Calculated properties

Ba2GeO2Te2 (#11) / r²SCAN+rVV10 / electron effective mass along the c axis: 0.12 mₑ / effective electron mass along a*: 0.92 mₑ / effective electron mass in the b direction: 0.99 mₑ
Ho4O4(BO3)Cl (#14) / r2SCAN / effective electron mass in the b direction: 2.2 mₑ / electron effective mass in a direction tilted 4 degrees from the c axis: 9.6 mₑ / electron effective mass at 4° from the normal to the bc plane: 18 mₑ
RbTlS4 (P1) / r²SCAN+rVV10 / electron effective mass me* at 27° to [110]: 0.63 mₑ / electron effective mass me* at 20° to [101]: 0.77 mₑ / electron effective mass me* at 3° to [1−1−1]: 1.5 mₑ
ZnNiF4 (Cmmm) / r²SCAN+U / electron effective mass along the c axis: 0.47 mₑ / effective electron mass in the b direction: 0.49 mₑ / electron effective mass along a: 0.50 mₑ
sodium tetrachlorobismuthate (NaBiCl4) (#15) / r²SCAN+rVV10 / electron effective mass me* at 3° to [101]: 1.4 mₑ / effective electron mass in the b direction: 2.2 mₑ / electron effective mass me* at 9° to [10−1]: 11 mₑ
Ag2HgCdF8 (#22) / r2SCAN / electron effective mass along a: 5.0 mₑ / electron effective mass along the c axis: 7.1 mₑ / effective electron mass in the b direction: 20 mₑ
CrTa2O5N (Pmn21) / r²SCAN+U / electron effective mass along a: 1.0 mₑ / electron effective mass along the c axis: 1.4 mₑ / effective electron mass in the b direction: 1.4 mₑ
RbCd3Cl7 (#12) / r²SCAN+rVV10 / effective electron mass in the b direction: 0.34 mₑ / electron effective mass me* at 11° to [10−1]: 0.42 mₑ / electron effective mass me* at 7° to [101]: 0.47 mₑ
Li2CuPdO4 (#10) / r2SCAN / electron effective mass at 2° from the normal to the bc plane: 0.54 mₑ / electron effective mass in a direction tilted 2 degrees from the c axis: 0.99 mₑ / effective electron mass in the b direction: 1.4 mₑ
phenakite-type Be2GeO4 / r2SCAN / electron mass m* in the basal (ab) plane: 0.52 mₑ / electron effective mass along the c axis: 0.51 mₑ
Na(H2S)(SeH) (C2/m) / r²SCAN+rVV10 / electron effective mass in a direction tilted 5 degrees from the c axis: 0.40 mₑ / electron effective mass at 5° from the normal to the bc plane: 0.47 mₑ / effective electron mass in the b direction: 0.49 mₑ
K2Cd3O4 (C2/c) / r2SCAN / electron effective mass in a direction tilted 22 degrees from the c axis: 0.32 mₑ / effective electron mass in the b direction: 0.33 mₑ / electron effective mass me* at 15° to [101]: 0.34 mₑ
Tl2MnSiSe4 (#121) / r²SCAN+rVV10 / electron mass m* in the basal (ab) plane: 0.44 mₑ / electron effective mass along the c axis: 0.23 mₑ
LaGe3N5 (#19) / r2SCAN / electron effective mass along the c axis: 0.31 mₑ / electron effective mass along a: 0.32 mₑ / effective electron mass in the b direction: 0.33 mₑ
Cs2KAg3As2 (R-3m) / r²SCAN+rVV10 / electron mass m* in the basal (ab) plane: 0.33 mₑ / electron effective mass along the c axis: 1.9 mₑ
Na4ZnTeO6 (#5) / r2SCAN / electron effective mass at 5° from the normal to the bc plane: 0.40 mₑ / effective electron mass in the b direction: 0.41 mₑ / electron effective mass in a direction tilted 5 degrees from the c axis: 0.44 mₑ
Li5IrO4 (C2/m) / r2SCAN / electron effective mass me* at 10° to [101]: 3.7 mₑ / effective electron mass in the b direction: 4.0 mₑ / electron effective mass me* at 11° to [10−1]: 11 mₑ
CdAt2 (#164) / r²SCAN+rVV10 / electron mass m* in the basal (ab) plane: 0.14 mₑ / electron effective mass along the c axis: 0.15 mₑ
C9H20Br4ClN (I-4) / r²SCAN+rVV10 / electron mass m* in the basal (ab) plane: 1.2 mₑ / electron effective mass along the c axis: 0.88 mₑ
CaMg(SO4)2 (P-3m1) / r2SCAN / electron mass m* in the basal (ab) plane: 0.72 mₑ / electron effective mass along the c axis: 0.85 mₑ
åkermanite-type Ba2CoGe2O7 / r²SCAN+U / electron mass m* in the basal (ab) plane: 0.44 mₑ / electron effective mass along the c axis: 0.45 mₑ
Rb3YPu2Te6 (C2/m) / r²SCAN+rVV10 / effective electron mass in the b direction: 11 mₑ / conduction-band effective mass at 2° from the a axis: 32 mₑ
NiFe2(PO4)2 (#4) / r²SCAN+U / electron effective mass along a: 3.3 mₑ
YMgAlS4 (#74) / r2SCAN / electron effective mass along a: 0.32 mₑ / effective electron mass in the b direction: 0.38 mₑ / electron effective mass along the c axis: 0.44 mₑ
Li3Fe4CrO8 (#12) / r²SCAN+U / effective electron mass in the b direction: 0.88 mₑ / electron effective mass in a direction tilted 5 degrees from the c axis: 11 mₑ
TmAcWO6 (#149) / r2SCAN / electron mass m* in the basal (ab) plane: 3.2 mₑ / electron effective mass along the c axis: 1.6 mₑ
BiMgInBr6 (#163) / r²SCAN+rVV10 / electron mass m* in the basal (ab) plane: 0.83 mₑ / electron effective mass along the c axis: 0.98 mₑ
cadmium fluorosulfate (CdS2O6F2) (#147) / r²SCAN+rVV10 / electron mass m* in the basal (ab) plane: 0.65 mₑ / electron effective mass along the c axis: 0.77 mₑ
Ag2ScInS4 (#82) / r2SCAN / electron mass m* in the basal (ab) plane: 0.40 mₑ / electron effective mass along the c axis: 0.48 mₑ
CsK2FeH6 (I4/mmm) / r2SCAN / electron mass m* in the basal (ab) plane: 1.8 mₑ
strontium zinc oxide (SrZnO2) (#166) / r2SCAN / electron mass m* in the basal (ab) plane: 0.68 mₑ / electron effective mass along the c axis: 0.44 mₑ
Cs4ZrO4 (#14) / r²SCAN+rVV10 / effective electron mass in the b direction: 0.45 mₑ / electron effective mass me* at 3° to [101]: 0.48 mₑ / electron effective mass me* at 3° to [10−1]: 0.56 mₑ